Calculated properties

crystal, system, theory, remark, adsorption-induced change in the spin magnetic moment of the ferromagnetic slab [μB per molecule]
bare Ni(111), "ordered monolayer of the carboxylic acid C12H24O2 (R-COOH → RCOO* + ½ H2, R = undecyl), 4.81 molecules per nm², 1 per cell", optB88-vdW on rev-vdW-DF2 geometries, not checked against measurements; uncertain by about 0.2 μB, 0.2